Computed values

Crystal, Symmetry, System, Method, Bulk modulus [GPa], expt.
calcium titanium tin oxide (Ca₂TiSnO₆), "P4/mmm, #123", -, LDA, 189, -
ordered In₀.₅Ga₀.₅Sb, "Cm, #8", P1 order, MACE-MPA-0 (machine-learned potential), 45, -
CuAsTe₂, "P4̄m2, #115", -, PET-OMat-S (machine-learned potential), 37, -
rock-salt InP, "Fm3̄m, #225", -, PET-OMAD-S (machine-learned potential), 80, "bulk modulus = 130 GPa (NaCl, high-pressure phase, extrapolated to zero pressure, ADXD)"